{"compound": "α-cristobalite SiO2(101) with 4.9 single silanols per nm²", "system": "band of the O-H stretch of hydrogen-bonded OH bonded to Si (one mode per cell) at the reacting site after the step O-MoCl3(OH)* + H2O → O-MoCl2(OH)2* + HCl (earlier: MoCl5 binds at O-H and loses Cl as HCl, then H2O replaces the grafted group's Cl with OH, releasing HCl), 1.6 nm² cell", "method": "r2SCAN+rVV10", "remark": "not checked against measurements; the product may have lower forms", "infrared intensity (per cell, field normal to the surface) [km/mol]": 170}